Computed values

When an In atom (with a share of the trapped electrons; neighbours O at 2.20, 2.21, 2.23, 2.25 and 2.25 Å; nearest metal In at 2.78 Å; 2.31 Å from the defect) at interstitial H (charge -1; as a hydroxyl; nearest metals Zn at 2.2 Å, In at 2.3 Å, In at 2.6 Å, In at 2.8 Å and In at 3.4 Å) in amorphous In-Zn oxide (In:Zn = 5:1) is calculated with HSE06 ΔSCF on r2SCAN geometries (remark: not checked against measurements; a learned potential made the glass; it may ionize in a larger cell; metals trap two of the electrons, and in HSE06 such forms are almost never as stable as charge +1; without the cell's charged background, about 0.2 eV higher per unit of positive charge), the In 3d core-level shift (CLS) from the mean In binding energy in the pristine film is -0.48 eV. When an In atom (neighbours O at 2.05, 2.06, 2.08, 2.22 and 2.23 Å; nearest metal In at 3.29 Å; 2.56 Å from the defect) at interstitial H (charge +1; as a hydroxyl; nearest metals Ga at 2.4 Å, In at 2.6 Å, In at 2.6 Å, In at 2.7 Å and In at 2.9 Å) in amorphous In-Ga oxide (In:Ga = 1:1) is calculated with r2SCAN ΔSCF (remark: not checked against measurements; a learned potential made the glass; without the cell's charged background, about 0.2 eV higher per unit of positive charge), the In 3d core-level shift (CLS) from the mean In binding energy in the pristine film is 0.13 eV. We ran r2SCAN ΔSCF on an In atom (with a share of the trapped electrons; neighbours O at 2.16, 2.28, 2.37 and 2.57 Å; nearest metal Zn at 2.99 Å; 2.62 Å from the defect) at interstitial H (charge -1; as a hydroxyl; nearest metals In at 2.4 Å, In at 2.6 Å, Zn at 2.6 Å, Zn at 2.8 Å and Ga at 2.9 Å) in non-crystalline InGaZnO4 formed by cooling at 270 kelvin per picosecond (remark: not checked against measurements; a learned potential made the glass; it may ionize in a larger cell; metals trap two of the electrons, and in HSE06 such forms are almost never as stable as charge +1; includes a lasting rearrangement of the glass; without the cell's charged background, about 0.2 eV higher per unit of positive charge) and found that its In 3d core-level shift (CLS) from the mean In binding energy in the pristine film is -0.58 eV. We ran r2SCAN ΔSCF on an In atom (with a share of the trapped electrons; neighbours O at 2.11, 2.13, 2.13 and 2.23 Å; nearest metal In at 3.07 Å; 2.0 Å from the defect) at an O vacancy (charge 0; the missing O was bonded to 3 In; nearest metals In at 1.6 Å, In at 2.0 Å, In at 2.1 Å, Zn at 3.6 Å and Zn at 3.6 Å) in non-crystalline In-Zn oxide of metal composition In:Zn = 2:1 (remark: not checked against measurements; a learned potential made the glass) and found that its In 3d core-level shift (CLS) from the mean In binding energy in the pristine film is -0.03 eV. We ran r2SCAN ΔSCF on an In atom (with a share of the trapped electrons; neighbours O at 2.09, 2.12, 2.14 and 2.60 Å; nearest metal Ga at 2.54 Å; 3.17 Å from the defect) at interstitial H (charge -1; as a hydroxyl; nearest metals Ga at 2.5 Å, In at 2.7 Å, Ga at 3.1 Å, In at 3.2 Å and Ga at 3.2 Å) in non-crystalline In-Ga oxide of metal composition In:Ga = 1:2 (remark: not checked against measurements; a learned potential made the glass; the structure isn't a minimum in HSE06; metals trap two of the electrons, and in HSE06 such forms are almost never as stable as charge +1; includes a lasting rearrangement of the glass; without the cell's charged background, about 0.2 eV higher per unit of positive charge) and found that its In 3d core-level shift (CLS) from the mean In binding energy in the pristine film is -0.38 eV. We ran LAK ΔSCF on r2SCAN geometries on an In atom (neighbours O at 2.13, 2.13, 2.20, 2.30 and 2.40 Å; H at 1.86 Å; nearest metal Ga at 2.93 Å; 1.86 Å from the defect) at an O vacancy with one H 2.8 Å away (charge -1; as H on metal; the missing O was bonded to 3 In; the metals nearest to the vacant site are In at 1.6 Å, In at 1.8 Å, In at 2.3 Å, In at 3.2 Å and Ga at 3.6 Å) in a-InGaZnO (In:Ga:Zn = 3:1:1) (remark: not checked against measurements; a learned potential made the glass; it may ionize in a larger cell; metals trap two of the electrons, and in HSE06 such forms are almost never as stable as charge +1; without the cell's charged background, about 0.2 eV higher per unit of positive charge) and found that its In 3d core-level shift (CLS) from the mean In binding energy in the pristine film is 0.14 eV.